Calculated properties

| Compound | Symmetry | System | measured | Method | Remark | Result |
|---|---|---|---|---|---|---|
| TiSiSe | P4/nmm | - | - | DFT (PBEsol) | - | ΔHf -0.96 eV/atom |
| TiV2Tc2 | P4/mmm | - | - | DFT (r2SCAN) | - | crystallographic density Dx 8.22 g/cc; signed distance to the hull of all other phases (positive above) 18 meV/atom; cohesive energy 5.76 eV/atom; density of states at the Fermi level 0.50 per eV per atom |
| Cu5InSi2Se8 | P1 | - | - | r2SCANh | - | volume per atom 21.6 Å3/atom |
| La2NiAg2 | I4/mmm | - | - | DFT (r2SCAN) | - | crystallographic density Dx 7.93 g/cc; signed distance to the hull of all other phases (positive above) 86 meV/atom; cohesive energy 3.86 eV/atom; density of states at the Fermi level 0.67 per eV per atom |
| Ba5Ti3O10(O2) | P4/nmm | - | - | r2SCAN+rVV10 | - | volume per atom 14.5 Å3/atom |
| Ni4Mn4Ti7TaO24 | R3 | - | - | DFT (r2SCAN) | the magnetic order is undecided | total magnetic moment per atom 0.07 μB per atom |
| CuAlSeS | I212121 | - | - | hybrid DFT (HSE06) | - | ΔHf -0.89 eV/atom |
| SrAu2BiSb | P21/m | - | - | r2SCAN+rVV10 | - | compression modulus 68 GPa |
| ZnAl2SiN4 | Pmn21 | - | - | DD-r2SCANH with spin-orbit coupling | - | Eg^dir − Eg (DD-r2SCANH) 0.14 eV |
| Ta4C3N | P63/mmc | - | - | DFT (r2SCAN) | - | volume per atom 11.0 Å3/atom |
| LaPrSn6 | Fm-3m | - | - | DFT (r2SCAN) | - | compression modulus 60 GPa |
| Cs4La7Th5Ge10Se14 | P3m1 | - | - | DFT (r2SCAN) | - | crystallographic density Dx 6.03 g/cc; signed distance to the hull of all other phases (positive above) 138 meV/atom; cohesive energy 4.83 eV/atom; density of states at the Fermi level 0.19 per eV per atom |
| ZnSnS2Cl2 | P-3m1 | - | - | r2SCAN+rVV10 | - | compression modulus 31 GPa |
| Na6WN4 | P42/nmc | neutral N vacancy, N-rich | - | DFT (r2SCAN) | - | E_f 2.63 eV |
| AgBO2 | I-42d | (110) surface | - | r2SCAN+rVV10 | - | ionisation energy I at the semilocal level 6.00 eV; electron affinity (semilocal DFT) 4.27 eV |
| (001) MnRhB2 surface | Amm2 | - | - | DFT (r2SCAN) | - | E_surf 2.05 J m-2 |
| Mn5Si3-type Ti5Si3 | - | - | band gap = 0 eV (metallic, no gap) | DFT (PBEsol) | - | theoretical band gap 0.00 eV |
| Hf7Nb2C8As2 | P-3m1 | - | - | r2SCAN+rVV10 | - | total magnetic moment per atom 0.00 μB per atom |
| CsNaCa6Ge2As2 | P2/m | - | - | DFT (r2SCAN) | - | crystallographic density Dx 2.86 g/cc; signed distance to the hull of all other phases (positive above) 41 meV/atom; cohesive energy 3.16 eV/atom |
| Th2Fe2I | P63/mmc | - | - | DFT (r2SCAN) | - | ΔHf -0.37 eV/atom |
| Gd2FeN3 | Immm | - | - | DFT (r2SCAN) | - | total magnetic moment per atom 0.00 μB per atom |
| GaAl(NH3)Se3 | P21 | - | - | rev-vdW-DF2 | - | crystallographic density Dx 3.65 g/cc; signed distance to the hull of all other phases (positive above) -34 meV/atom |
| YAgSb2 | P4/nmm | - | - | DFT (r2SCAN) | - | G 32 GPa; Young's modulus of elasticity 84 GPa |
| K2Cr3S6 | C2/m | - | - | DFT (r2SCAN) | the magnetic order is undecided | max. atomic moment 2.73 Bohr magnetons; saturation magnetic polarisation Js 0.39 T; absolute DOS spin polarization at EF 98 %; magnetic energy difference ΔE = E_other − EFM (lowest-energy other order) 2 meV per magnetic atom |
| Y4Si3 | I-43d | - | - | DFT (r2SCAN) | - | G 47 GPa; Young's modulus of elasticity 117 GPa |
| Ti2Cd2B3 | R-3m | - | - | r2SCAN+rVV10 | - | theoretical band gap 0.00 eV |
| AuSbP2F12 | Cmce | - | - | HSE06+D3 | - | theoretical band gap 5.37 eV |
| Ti4W8Au3 | I4/mmm | - | - | DFT (PBEsol) | - | crystallographic density Dx 15.76 g/cc; signed distance to the hull of all other phases (positive above) 21 meV/atom; density of states at the Fermi level 0.54 per eV per atom |
| powellite (CaMoO4) | - | ion: H, by: interstitial, directions: 1 | - | r2SCAN+U (on a learned potential's structures, which DFT didn't relax again where its forces were small, with any size correction from that potential's own relaxations) | - | Em (H_i, lowest-barrier path) 0.44 eV |
| Li4CdZnIn4Se4S6 | C2 | - | - | hybrid DFT (HSE06) | - | theoretical band gap 2.82 eV |
| K2PdHg2 | Cmce | - | - | optB86b-vdW | - | ΔHf -0.25 eV/atom |
| Cs3(SH)2(SeH) | P-1 | - | - | derived from HSE06, and from the study of self-trapping (r2SCAN, with the carrier's self-interaction removed), with any spin-orbit correction | - | theoretical band gap (including any spin-orbit correction) minus the self-trapped hole level depth 1.40 eV |